First-principles data

clean TiN(100) versus amorphous SiO2 with a surface OH density of 4.1 per nm², initial uptake of Mo(C6H6)2 after the inhibitor (dimethylamino)trimethylsilane (100 Pa; a full layer wherever it stays), precursor partial pressure 10 Pa by transition-state theory on optB88-vdW//r2SCAN+rVV10 (no better than guessing on published processes) (remark: r2SCAN+rVV10 missed its lab check on sticking probabilities; first steps on ideal surfaces, not a film's selectivity; one patch of a glass that a learned potential made; the slab has a lower form; this approach missed its lab check on selectivity; uptake on SiO2 is rough) => log10 of the uptake rate on TiN(100) over that on SiO2 (150 °C) 27.9